GGA-PBEsol predicts that the (001) surface of intermetallic SrLaCo [Cmcm, No. 63] (d$_{slab}$ = 5.9 Å) has a calculated bandgap energy of 0.00 eV.
HSE12 gives AuSbTe [C2/c] a calculated bandgap energy of 0.91 eV.
rVV10 predicts that the (001) surface of scandium bismuth oxide ScBiO$_4$ [P2/c, No. 13] (d$_{slab}$ = 10.6 Å) has a calculated bandgap energy of 0.75 eV.
HSE12 gives intermetallic Y$_5$ScAl$_4$ [P4/mmm, No. 123] a calculated bandgap energy of 0.00 eV.
optB88-vdW gives the (010) surface of calcium gold tin nitride Ca$_4$AuSnN$_2$ [Amm2, No. 38] (d$_{slab}$ = 7.0 Å) a calculated bandgap energy of 0.00 eV.
HISS+SOC predicts that a (110) film of HfIrSn (about 9 Å thick, with Ru for the outermost Ir) has a calculated bandgap energy of 0.00 eV.
GGA-PBEsol gives the (101) surface of intermetallic Ba$_5$Sr$_4$Mg [P4/mmm, No. 123] (d$_{slab}$ = 12.9 Å) a calculated bandgap energy of 0.00 eV.
PBEsol+DMFT predicts that a (100) film of CdCoOS (about 11 Å thick (on the ordered crystal's own axes), with Ca for the outermost Cd) (remark: doubtful: the cells may differ in a second way, such as a distortion that only some of them made, so their differences needn't come from the stated change) has a calculated bandgap energy of 0.00 eV.